Simulation summary

| compound | symmetry | system | functional | energy to release solid elemental sulfur [eV per S atom] | relative mass loss Δm/m_0 for the first S removal step [%] |
|---|---|---|---|---|---|
| Ca₃Sc₂S₅ (calcium scandium sulfide) | R3̄m | species: S | r2SCAN+rVV10 | 4.33 | 17.3 |